Compound	Symmetry	Theory	Result
CaSn4Te5	Immm	r2SCAN+rVV10	band centre from the valence band top (filled shells, Te 5p) -2.98 eV
Ba7Nb3O15	P1	DFT-r2SCAN	elastic constant (C24) 1.7 GPa; elastic constant (C25) 4.9 GPa; elastic constant (C26) 5.1 GPa; elastic constant (C34) 3.2 GPa; elastic constant (C35) -4.7 GPa; elastic constant (C36) 5.1 GPa
Ra2AgIO6	Fm-3m	DFT-r2SCAN	energy above hull 0.0 meV/atom; cohesive energy 4.02 eV/atom; density 8.23 g/cm³; formation energy with spin-orbit coupling -1.593 eV/atom
Pd13Te3	Fd-3m	DFT-r2SCAN	states at the Fermi level per eV per atom of its element (Pd 4d) 0.43; states at the Fermi level per eV per atom of its element (Te 5s) 0.11; states at the Fermi level per eV per atom of its element (Te 5p) 0.50